Calculated properties

Q: What does DFT (PBEsol) give for BN (Fm-3m) (remark: doubtful: it includes the strain energy of another functional's geometry)?
A: The energy per atom referenced to the P63/mmc structure is 1653 meV per atom.

Task: estimate the GFN1-xTB (tight binding) result for rhombohedral graphite (C) (R-3m, No. 166) (started as C2/m).
Answer: energy per atom referenced to the P63/mmc structure -0.01 meV per atom

Task: estimate the DFT-LDA result for InS (P6_3/mmc, No. 194) (started as NiAs type) (remark: doubtful: it includes the strain energy of another functional's geometry).
Answer: energy per atom referenced to the P63/mmc structure 72.44 meV per atom

Task: estimate the r2SCAN meta-GGA result for NbN (Fm-3m, No. 225) (remark: doubtful: it includes the strain energy of another functional's geometry).
Answer: energy per atom referenced to the P63/mmc structure 203.2 meV per atom